Calculated properties

ZrSe2 (R-3m) by HSE06 with spin–orbit coupling -> intrinsic Seebeck coefficient along the a axis at 600 K 17 μV K⁻¹, intrinsic Seebeck coefficient along the a axis at 900 K -40 μV K⁻¹, Seebeck coefficient along c at zero doping and T = 600 K -202 μV K⁻¹, Seebeck coefficient along c at zero doping and T = 900 K -65 μV K⁻¹
Ta₃AsP₆O₂₄ (R3, #146) by r²SCAN (remark: signs depend on the cell's orientation) -> EO coefficient r33 -6.90 pm/V, EO coefficient r13 -3.96 pm/V, EO coefficient r51 -3.50 pm/V, EO coefficient r11 -2.58 pm/V, EO coefficient r41 2.08 pm/V, EO coefficient r22 -0.95 pm/V
Ru₂TiGe (Fm3̄m, #225), electrons as charge carriers by r²SCAN with spin–orbit coupling (remark: The undoped crystal's own electrons and holes change the coefficient by 10 μV/K or more up to 10¹⁹ per cm³ at 300 K, up to 10²⁰ at 600 K and up to 10²¹ at 900 K, and the second set's often at heavier doping and lower temperature too. Those values, of which some even have their sign reversed, hang on the gap, and on giving electrons and holes the same relaxation time. HSE06 gives these bands a gap of 0.69 eV) -> thermopower at 900 K for a doping level of 1e+18 cm⁻³ 72 μV K⁻¹, thermopower at 900 K for a doping level of 1e+19 cm⁻³ 62 μV K⁻¹, thermopower at 900 K for a doping level of 1e+20 cm⁻³ -58 μV K⁻¹, thermopower at 900 K for a doping level of 1e+21 cm⁻³ -193 μV K⁻¹
NH4LiPO3F (P21/c), holes by HSE06 with spin–orbit coupling (remark: The holes are so heavy that they may hop rather than move in bands, which the calculation assumes) -> thermopower at 600 K for a doping level of 1e+18 cm⁻³ 874 μV K⁻¹, thermopower at 600 K for a doping level of 1e+19 cm⁻³ 675 μV K⁻¹, thermopower at 600 K for a doping level of 1e+20 cm⁻³ 477 μV K⁻¹, thermopower at 600 K for a doping level of 1e+21 cm⁻³ 278 μV K⁻¹